* TaNa2RbSe4 (I-42m, no. 121): r²SCAN+D3(BJ)-ATM volume 31.1 Å³ per atom
* FeCo4 (R-3m): r²SCAN density 8.780 g/cm³, mean distance to the nearest neighbour 2.475 Å, lattice constant a 2.495 Å, lattice constant c 30.70 Å, mean distance from the Fe site to its 12 nearest neighbours 2.518 Å
* In5GaAsPSb4 (Cm): LDA (remark: doubtful: it includes the strain energy of another functional's geometry) energy of formation -0.10 eV per atom
* AgYLaSr (P4mm, no. 99): optPBE-vdW calculated band gap 0.00 eV
* HfTiSi (I4/mmm): PBEsol density of states within about 0.2 eV of the Fermi level 0.845 states/eV per atom, shear modulus (Hill average) 71.86 GPa, Young's modulus (Hill average) 185.0 GPa, Drude plasma energy (mean over directions) 4.075 eV, Drude plasma energy (in the basal plane) 4.118 eV, Drude plasma energy (along c) 3.988 eV
* CaSr2BaS4 (P2/m, no. 10): r²SCAN (remark: doubtful) mean electron mass 0.43 electron masses
* RhRb3H6 (Fm-3m, no. 225), -2.4% uniaxial strain along [110], other dimensions held: PBEsol calculated smallest direct gap 3.031 eV
* ZnYAs (P-6m2, no. 187): PET-OMat-S (machine-learned potential) volume 20.3 Å³ per atom
* AgHg2BSe4 (I-4): PBEsol (remark: without LO-TO splitting) top optical phonon 541 cm⁻¹
* In4TeSe2S (Cm): rVV10 shear modulus (Hill average) 13.38 GPa, Young's modulus (Hill average) 34.35 GPa, Poisson's ratio (Hill average) 0.284
* Zn3Sr2Ge (Pmm2, no. 25): PET-OMat-S (machine-learned potential) volume 25.8 Å³ per atom
* Pt5Mg (Cmmm, no. 65), +0.75% uniaxial strain along [100]: r²SCAN longest distance from Pt to its first shell of neighbours 2.893 Å